| Crystal | Space group | Theory | Remark | Result |
|---|---|---|---|---|
| Ag3CrO4F | P-43m | r2SCAN | - | C11 82.2 GPa; C12 73.5 GPa; C44 8.0 GPa |
| Fe₅Sb(PO₄)₆ | No. 1 | r²SCAN+U | - | C45 -8.2 GPa; C46 -1.4 GPa; C56 4.7 GPa |
| Sc2W3O12 | P2/c | r2SCAN | - | C44 74.9 GPa; C55 61.3 GPa; C66 30.6 GPa; C15 17.7 GPa; C25 -9.3 GPa; C35 -8.6 GPa |
| CsRb₃Ag₂Sb₂ | No. 6 | r²SCAN+rVV10 | - | C44 14.3 GPa; C55 11.0 GPa; C66 7.3 GPa; C15 -3.9 GPa; C25 5.0 GPa; C35 1.2 GPa |
| LaVNiP₂ | No. 119 | r2SCAN | - | C11 209 GPa; C12 59.8 GPa; C13 79.0 GPa; C33 128 GPa; C44 46.2 GPa; C66 78.9 GPa |
| C8H16Ba2O14 | P-1 | r²SCAN+rVV10 | - | C45 -1.9 GPa; C46 0.6 GPa; C56 -2.2 GPa |
| Mg4In3Bi | Pmma | r2SCAN | - | C44 7.1 GPa; C55 9.2 GPa; C66 8.0 GPa |
| Li₄FeN₂ | No. 2 | r2SCAN | - | C11 71.1 GPa; C12 44.8 GPa; C13 22.8 GPa; C22 91.4 GPa; C23 33.5 GPa; C33 105 GPa |
| Nb6GaSn | Amm2 | r2SCAN | - | C44 76.3 GPa; C55 40.9 GPa; C66 85.4 GPa |
| V₆ZnGa₂ | No. 2 | r2SCAN | - | C45 19.4 GPa; C46 26.2 GPa; C56 3.3 GPa |
| Sc₂Pd₂Si₃ | No. 63 | r2SCAN | - | C11 207 GPa; C12 82.8 GPa; C13 87.5 GPa; C22 258 GPa; C23 93.5 GPa; C33 260 GPa |
| Y₁₂Fe₆Al | No. 204 | r2SCAN | - | C11 87.2 GPa; C12 37.5 GPa; C44 31.0 GPa |
| Zr₂ON₂ | No. 1 | r2SCAN | - | C24 -0.4 GPa; C25 -0.2 GPa; C26 -8.0 GPa; C34 -0.5 GPa; C35 0.0 GPa; C36 5.8 GPa |
| Y2ScS3 | P-3m1 | r2SCAN | - | C11 165 GPa; C12 54.8 GPa; C13 82.5 GPa; C33 140 GPa; C44 81.1 GPa; C14 35.2 GPa |
| TiFeCoGe | F-43m | r2SCAN | - | C11 299 GPa; C12 125 GPa; C44 125 GPa |
| Ca₄DyO(BO₃)₃ | No. 8 | r2SCAN | - | C44 28.4 GPa; C55 46.9 GPa; C66 55.5 GPa; C15 5.2 GPa; C25 0.7 GPa; C35 4.5 GPa |
| Sr₃In₄Sn₄ | No. 71 | r2SCAN | elastically unstable | C44 -5.6 GPa; C55 7.5 GPa; C66 14.7 GPa |
| IrSiS | No. 14 | r2SCAN | - | C44 92.3 GPa; C55 93.0 GPa; C66 108 GPa; C15 4.2 GPa; C25 -21.5 GPa; C35 -26.5 GPa |
| ZnNiScO4 | C2/c | r²SCAN+U | - | C46 0.9 GPa |
| Ti₄Mo₃Zn | No. 47 | r2SCAN | - | C11 236 GPa; C12 120 GPa; C13 142 GPa; C22 213 GPa; C23 122 GPa; C33 232 GPa |
| MgMoSn4 | I4/mcm | r2SCAN | - | C11 159 GPa; C12 32.9 GPa; C13 35.2 GPa; C33 134 GPa; C44 22.1 GPa; C66 57.0 GPa |
| Y₂BiGaS₆ | No. 11 | r²SCAN+rVV10 | - | C44 28.8 GPa; C55 11.5 GPa; C66 11.0 GPa; C15 3.0 GPa; C25 -1.9 GPa; C35 -3.2 GPa |
| Zr2Ru5SiB2 | P4/mbm | r2SCAN | - | C11 446 GPa; C12 204 GPa; C13 144 GPa; C33 479 GPa; C44 116 GPa; C66 164 GPa |
| TaNi9Si2 | P4/mmm | r2SCAN | - | C11 356 GPa; C12 174 GPa; C13 190 GPa; C33 332 GPa; C44 143 GPa; C66 128 GPa |
| Ag₃Zn₄Al₂ | No. 12 | r2SCAN | - | C46 25.9 GPa |
| HfTaB₂ | No. 38 | r2SCAN | - | C44 218 GPa; C55 213 GPa; C66 248 GPa |
| GaVO₃ | No. 63 | r²SCAN+U | - | C11 341 GPa; C12 184 GPa; C13 90.0 GPa; C22 359 GPa; C23 109 GPa; C33 384 GPa |
| RbHS₃ | No. 4 | r²SCAN+rVV10 | - | C11 22.7 GPa; C12 13.8 GPa; C13 10.2 GPa; C22 30.7 GPa; C23 7.4 GPa; C33 29.6 GPa |
| BaSc2S4 | Cmcm | r2SCAN | - | C44 38.3 GPa; C55 42.6 GPa; C66 49.5 GPa |
| SrAg₁₂ | No. 139 | r2SCAN | - | C11 135 GPa; C12 47.4 GPa; C13 65.3 GPa; C33 120 GPa; C44 19.8 GPa; C66 13.3 GPa |
| VRhIrZn | No. 25 | r2SCAN | - | C44 122 GPa; C55 133 GPa; C66 123 GPa |
| Y₂RhCu | No. 11 | r2SCAN | - | C11 112 GPa; C12 82.3 GPa; C13 51.8 GPa; C22 111 GPa; C23 80.6 GPa; C33 107 GPa |